Simulation summary

Task: estimate the DFT-r2SCAN result for CsK2Yb(PO4)2 in P-3m1.
Answer: per-axis rms displacement of Cs atoms from equilibrium at 298 K 0.126 Å, per-axis rms displacement of K atoms from equilibrium at 298 K 0.130 Å, per-axis rms displacement of Yb atoms from equilibrium at 298 K 0.076 Å, per-axis rms displacement of P atoms from equilibrium at 298 K 0.076 Å and per-axis rms displacement of O atoms from equilibrium at 298 K 0.128 Å

Q: What does r²SCAN+rVV10 give for Sc2VTe4 in Cm?
A: The per-axis rms displacement of Sc atoms from equilibrium at 298 K is 0.096 Å, the per-axis rms displacement of V atoms from equilibrium at 298 K is 0.098 Å and the per-axis rms displacement of Te atoms from equilibrium at 298 K is 0.093 Å.